DFT results

With HSE06@PBE, we obtain for octalithium plumbate (Li₈PbO₆) [R-3] (-1% equibiaxial strain in (11-20)) a computed VBM–CBM gap of 4.1 eV. Experiment gives unstrained Sr3P2O8 (rhombohedral, R-3m) a = 5.389, c = 19.79 Å (hexagonal axes). Experiment gives unstrained Sr3P2O8 (trigonal, R-3m) a density of 4.53 g/cm³. With r2SCAN, we obtain for palmierite-type Sr₃P₂O₈ (-1% [11-20] uniaxial strain) a lattice parameter a of 5.396 angstrom, a c of 19.86 angstrom, a density ρ of 4.537 g/cm3, an average distance from each atom to its closest neighbor of 1.758 angstrom, a shortest center-to-vertex distance in the Sr coordination polyhedron of 2.446 angstrom and a longest Sr–X distance (X = first-shell neighbor) of 2.757 angstrom. With PBEsol, we obtain for HfMoN2 [P-3m1] (+2.25% uniaxial strain along [1-100]) (remark: doubtful) an average band velocity magnitude at E_F of 3.492 10⁵ m/s. Calculations on a sheet of NbWS2Se2 (+1% uniaxial strain along a shortest lattice vector, other dimensions held) with PBE (remark: doubtful) yield a vacuum work function of 5.4 eV. With PBEsol, we obtain for MnFe2Pt4Ni5 [Pmm2] (-1.5% uniaxial strain along [100]) a magnetization M of 1.2 μB per atom. Calculations on SrPbTi₂O₆ [Fm-3m] with PBEsol yield a Poisson's ratio from the Hill-averaged bulk and shear moduli of 0.261, a longitudinal acoustic velocity (polycrystalline average) of 7.008 km/s, a polycrystalline shear wave velocity of 3.984 km/s and a Debye temperature derived from elastic moduli of 576.4 K. Calculations on ordered CdS₀.₅Te₀.₅ [P3m1] (-1% [11-20] uniaxial strain) with PBEsol yield a volume per atom of 29 A^3/atom. With PET-OMat-S (machine-learned potential), we obtain for ordered Al₀.₂Sc₀.₈N [R-3m] (+2% equibiaxial strain in (0001)) a strain energy of 12.56 meV/atom and a direction-averaged in-plane stress σ_ip (positive for tension) of 8.973 GPa. Calculations on lead zirconate titanate 50/50 (Pb₂ZrTiO₆) [P4/mmm] (pressure: 12 GPa) with r2SCAN yield a volume per atom of 13 A^3/atom. With PBEsol, we obtain for K2NiF4-type Sr₂ZrO₄ (-2.4% [001] uniaxial strain) a computed direct gap E_g,dir of 3.090 eV. With PET-MAD-S 1.6 (machine-learned potential), we obtain for GeSnO₃ [Pm-3m] a compression modulus of 180 GPa. With LDA, we obtain for InGa7Te3Se5 [P3m1] (+1.12% shear strain between [11-20] and [0001]) a strain energy of 0.078 meV/atom and a σ_shear of 0.088 GPa. With PBEsol, we obtain for ordered Si₀.₅Ge₀.₅ [P3m1] ((0001) plane strained biaxially by +3.6%, remaining dimensions unchanged) an average distance from each atom to its closest neighbor of 2.433 angstrom, a shortest center-to-vertex distance in the Si coordination polyhedron of 2.426 angstrom and a longest Si–X distance (X = first-shell neighbor) of 2.475 angstrom. Calculations on Zr3TaC4 [Pm-3m] with r2SCAN yield an electronic density of states near the Fermi level (within about 0.2 eV) of 0.177 states/eV per atom. Calculations on CdBeSeTe [Pmm2] with PBE yield an orientationally averaged effective hole mass (harmonic average) of 0.231 m_0. With PBEsol, we obtain for 8H-zinc monosulfide (pressure: 2 GPa) a change in cell volume of -2.362 %. With r2SCAN, we obtain for Y2O2Te [I4/mmm] (+1% biaxial strain in the (001) plane) an electron effective mass m* of 1.62 m_0. Calculations on ordered In₀.₅Ga₀.₅P [P3m1] (-2.25% equibiaxial strain in (10-10)) with GFN1-xTB (tight binding) yield a strain energy of 10.03 meV/atom and a direction-averaged in-plane stress σ_ip (positive for tension) of -3.025 GPa. With PBE+D4, we obtain for Zintl phase sodium thallide (+2% equibiaxial strain in (110)) an electronic density of states near the Fermi level (within about 0.2 eV) of 0.414 states/eV per atom, an average band velocity magnitude at E_F of 6.666 10⁵ m/s, a strain energy of 2.640 meV/atom and a direction-averaged in-plane stress σ_ip (positive for tension) of 0.696 GPa. Calculations on ordered CdS₀.₅Se₀.₅ [P3m1] (-0.5% equibiaxial strain in (0001)) with PET-OMat-S+D3(BJ) (machine-learned potential) yield a volume per atom of 27 A^3/atom. When HfSiO4 (amorphous) is measured, the band gap is 6.0 eV. Calculations on hafnium(IV) silicate (HfSiO₄) [Cmmm] with GW (G₀W₀@PBE) yield a computed VBM–CBM gap of 3.8 eV. With PBEsol, we obtain for ScV₂N₂Br [P-6m2] a lattice parameter a of 3.068 angstrom, a c of 9.282 angstrom, a density ρ of 5.589 g/cm3, an average distance from each atom to its closest neighbor of 2.087 angstrom, a shortest center-to-vertex distance in the V coordination polyhedron of 1.977 angstrom and a longest V–X distance (X = first-shell neighbor) of 1.977 angstrom. With PBEsol, we obtain for ordered Ge₀.₂₅Si₀.₇₅ [P-4m2] (-3% equibiaxial strain in (100)) a volume per atom of 20 A^3/atom. With rev-vdW-DF2, we obtain for Sn₂BiSb₃Te₈ [Cm] (-0.75% equibiaxial strain in (100)) a volume per atom of 33 A^3/atom.